DFT results

Calculations on Cu3PSe3S (space group Cm) with r2SCAN with spin–orbit coupling (remark: The undoped crystal's own electrons and holes change the coefficient by 10 μV/K or more up to 10¹⁹ per cm³ at 600 K and up to 10²⁰ at 900 K, and the second set's often at heavier doping and lower temperature too. Those values, of which some even have their sign reversed, hang on the gap, and on giving electrons and holes the same relaxation time. r2SCAN usually makes a gap too narrow. HSE06 gives these bands a gap of 1.10 eV) yield a undoped Seebeck coefficient (third, 300 K) of -335 μV/K, a undoped Seebeck coefficient (third, 600 K) of -99 μV/K and a undoped Seebeck coefficient (third, 900 K) of 13 μV/K.